Calculated properties

At the MACE-MPA-0 (machine-learned potential) level, C$_{2}$HfMo$_{2}$ (No. 166) shows a ΔH$_{f}$ of -0.45 eV per atom.

At the DFT-PBEsol level, Hf$_{4}$MoS$_{8}$Te$_{2}$ (No. 156) (remark: doubtful: it includes the strain energy of another functional's geometry) shows a ΔH$_{f}$ of -1.29 eV per atom.

At the DFT-PBEsol level, F$_{6}$NNaRb$_{2}$ (No. 225) shows a ΔH$_{f}$ of -1.61 eV per atom.

At the DFT (r2SCAN) level, CoH$_{6}$LiPb (No. 156) shows a ΔH$_{f}$ of -0.04 eV per atom.